Simulation summary

C5H4Cl2OS2 (No. 15) by rVV10 → incompressibility 14 GPa
PuOs2Ge2 (I4/mmm) by PET-OMat-S (machine-learned potential) → incompressibility 150 GPa
ordered Ge0.2Si0.8C (No. 156) by r2SCAN → incompressibility 220 GPa
Ag6CdGa (No. 123) by PET-OMat-S (machine-learned potential) → incompressibility 78 GPa
HfSiO4 (No. 65) by PBEsol → incompressibility 259 GPa
Ga3Al2P4Sb (R3m) by PBEsol → incompressibility 74 GPa
Cr5Co (No. 65) by MACE-MPA-0 (machine-learned potential) (remark: not the ground state) → incompressibility 173 GPa
MnSe (No. 194) by PBEsol (remark: not the ground state) → incompressibility 44 GPa
Pb3SnO (No. 221) by MACE-MPA-0 (machine-learned potential) → incompressibility 64 GPa
Ru7Pt (No. 187) by GFN1-xTB (tight binding) → incompressibility 185 GPa
AgSbTe2 (No. 38) by SOGGA → incompressibility 66 GPa; vs expt.: AgSbTe2 (Fm-3m): bulk modulus 45 GPa
hR24-WB3 by PET-OMat-S (machine-learned potential) → incompressibility 298 GPa